Task: estimate the HSE06 (relaxed in HSE06) result for H interstitial in an amorphous Ga-Zn mixed oxide (Ga:Zn = 5:1 by moles of metal) (174-atom model no. 5) (remark: a learned potential made the glass; not checked against measurements; the RPA puts such levels lower in energy).
Answer: level depth EC − ε(+1/-1) with each charge at its own most stable site (charge -1 limited to the hydride form) -0.07 eV and thermodynamic (+1/-1) level measured downwards from the conduction band minimum, with the site optimized separately for each charge state 0.03 eV

Q: What does LAK on r²SCAN geometries give for an O atom (bonded to 1 In, 1 Ga and 1 Zn; to 1 In, 1 Ga and 2 Zn without the defect; 2.84 Å from the defect) at an O vacancy holding one H (charge +1; as H on metal; the missing O was bonded to 2 In and 1 Ga; nearest metals In at 2.0 Å, In at 2.2 Å, Ga at 2.9 Å, Ga at 3.1 Å and Zn at 3.2 Å) in reduced-density amorphous InGaZnO4 (ρ = 5.53 g cm⁻³) (remark: such values missed their lab check; a learned potential made the glass)?
A: The ¹⁷O C_Q is 4.47 MHz.

Q: What does RPBE//rev-vdW-DF2 give for SiI3CH2CHCH2 on Si-terminated RhSi(011) (MnP prototype, axes b < a < c) (remark: the same calculation in rev-vdW-DF2 missed its lab check)?
A: The adsorption energy E_ads (negative = bound) is -0.01 eV and the formation energy relative to CH4(g), SiH4(g), HI(g) and H2(g) is 1.47 eV.

Q: What does r²SCAN give for a Zn atom (neighbours O at 1.90 and 1.95 Å; nearest metal Ga at 2.82 Å; 1.78 Å from the defect) at an O vacancy holding one H (charge 0; as H on metal; the missing O was bonded to 1 Ga and 3 Zn; nearest metals Zn at 1.8 Å, Ga at 1.8 Å, Zn at 2.9 Å, Zn at 3.4 Å and Zn at 3.4 Å) in amorphous indium gallium zinc oxide with an atomic ratio of In:Ga:Zn = 1:1:2 (remark: not checked against measurements; a learned potential made the glass; the isotropic part lacks core polarization; this form is never the stable one in HSE06)?
A: The isotropic ⁶⁷Zn hyperfine coupling constant is 263 MHz, the principal ⁶⁷Zn hyperfine coupling constant of smallest magnitude is 250 MHz, the ⁶⁷Zn hyperfine coupling Ayy (intermediate-magnitude principal value) is 257 MHz and the ⁶⁷Zn hyperfine tensor eigenvalue of greatest magnitude is 282 MHz.

Task: estimate the a collision-limit estimate on PBE0-D3(BJ) result for the gas-phase reaction HfCl2(OH)2 → HfCl2(OH) + OH (remark: not checked against measurements).
Answer: log10 of the upper-bound first-order rate constant (s⁻¹) in the high-pressure limit at 200 °C -41.5, log10 of the upper-bound first-order rate constant (s⁻¹) in the high-pressure limit at 300 °C -31.3 and log10 of the upper-bound first-order rate constant (s⁻¹) in the high-pressure limit at 400 °C -24.1

Q: What does scalar-relativistic LDA give for the rubidium–molybdenum neutral-atom pair in isolation (lowest-lying state found, measured from the free-atom dissociation limit) (remark: not checked against measurements; the basis may hold a barely bound electron too tightly)?
A: The two-body interaction energy at 0.35 Å separation is 6415.5 eV.

Task: estimate the DD-r²SCAN result for a substitutional manganese impurity at the hafnium site in monoclinic HfO2 [P2_1/c] (total spin moment of 5 μB in the +2 charge state and 4 μB in the +1 charge state) (remark: the spin is unsure; the host also self-traps holes; from an extrapolated curve; such barriers missed their lab check, and real ones can be far lower).
Answer: Eb,p (classical, CC diagram, q = +1 before capture) 0.03 eV and Marcus barrier height for hole trapping at the defect with charge +1 0.03 eV

Q: What does rev-vdW-DF2 give for Si substituting for Al at the coincidence interface of Al-terminated θ-CuAl2(001) with two sheets of graphene (one solute atom per 1.08 nm², matched at 3:20 surface cells, rotated by 15°, graphene strained by 3.5% and -0.4%) (remark: not checked against measurements; an idealized interface, with no sites tried inside the graphene)?
A: The segregation energy at the most stable site, relative to a substitutional site in bulk CuAl2 (negative = favorable segregation) is -0.15 eV.

Q: What does r²SCAN-D4//ωB97X-D3(BJ) give for the reaction Zn(OSiH3)(g) + e⁻ → Zn⁺(g) + SiH3O⁻(g) + e⁻ (remark: not checked against measurements)?
A: The thermochemical threshold at 0 K is 8.45 eV.

Task: estimate the PBEsol (partly with r²SCAN force constants) + T-matrix and Boltzmann transport result for a substitutional scandium impurity at the aluminum site in sapphire (Al2O3) (uncharged defects at 1E20/cm3, 300 K, relaxation-time approx.) (remark: the same calculation in r2SCAN missed its lab check).
Answer: frequency below which phonons carry 50% of the heat 4.4 THz and phonon mean free path ℓ at which the normalised accumulated κ is 50% 51 nm

Q: What does optB88-vdW//r²SCAN+rVV10 give for the reaction MoO2Cl2 → MoO2Cl* + Cl* at a full inhibitor layer of ethanol (bound by EtOH → C2H5O* + ½ H2; 4.7 per nm²), less one molecule per cell, on clean Cu(111) (lateral cell area: 1.48 nm²) (remark: not checked against measurements; the inhibitors move aside, over an unknown barrier)?
A: The transition-state energy referenced to the reactants at infinite separation is -1.26 eV, the ETS − EIS, with the adsorbed state as initial state (IS) is 0.14 eV, the ΔE‡ shift of the TS level by the inhibitor (inhibited − uninhibited, best site on each) is -0.47 eV and the reaction energy with the products still adsorbed, referenced to the separated reactants is -1.39 eV.

Task: estimate the PBEsol on HSE06 geometries result for the model's 2 O atoms bonded to two Al in the amorphous Al2O3 in a stack of o-HfO2(100)/a-Al2O3 heterostructure (remark: atoms' shifts narrowly missed their lab check; one small model of the interface; the band offset between the layers probably has the wrong sign).
Answer: mean initial-state O 1s binding-energy shift (relative to the mean line inside the orthorhombic HfO2) -1.29 eV, lowest initial-state O 1s binding-energy shift (relative to the mean line inside the orthorhombic HfO2) -1.38 eV and highest initial-state O 1s binding-energy shift (relative to the mean line inside the orthorhombic HfO2) -1.21 eV

Task: estimate the ωB97M-V/SMD//B3LYP-D4 result for the third transition state in the aqueous cleavage of the Si-N bond of Si(NH2)2(OH)-NHSiH3 (a cluster model of silicon nitride) by NH2OH (by its O) (3 further explicit waters, etchant at 1 mol/L, associative path; at this point: 2 H transfers).
Answer: Wiberg bond order between the central Si and the leaving N 0.51, charge of the central Si in Knizia's intrinsic atomic orbital scheme 1.76 e and q_IAO(leaving N) -1.02 e

Q: What does r²SCAN+rVV10 give for single Sc atom on freestanding 1H-WS2 monolayer with two adjacent S column vacancies (four S atoms missing) (as adsorbed) (remark: this method missed its lab check)?
A: The d⊥ from the sheet mid-plane is 2.09 Å.

Q: What does r²SCAN+rVV10 give for the etch step (*Si)SiF3 + F(g) → *Si• + SiF4(g) (F• breaking the last Si-Si back bond; once the site has reacted with 2 F2; Ge in place of one of the site's Si neighbours) on Si(100)-(2×1):F with one F on each dimer atom (lateral cell area of 1.18 nm²) (remark: this method missed its lab check on barriers; no saddle was found; semilocal DFT tends to lower or remove radicals' barriers)?
A: The ΔE‡ relative to the initial state is 0.00 eV.

Q: What does r²SCAN give for polar orthorhombic (Pca21) HfO2 with Zr on 25% of the cation sites, with the dopants filling adjacent cation planes in turn, normal to the polar phase's a axis (stress-free, Hf24Zr8O64 cell, single domain, axis 1 the long one and 3 along the polarization as counted from fluorite) (remark: not checked against measurements)?
A: The piezoelectric coefficient d33 is -1.7 pm/V, the piezoelectric coefficient d31 is -3.6 pm/V, the piezoelectric coefficient d32 is -2.0 pm/V, the piezoelectric coefficient d15 is -3.2 pm/V, the piezoelectric coefficient d24 is 6.9 pm/V and the effective thin-film piezoelectric constant d33,f, clamped in plane, along c is -3.30 pm/V.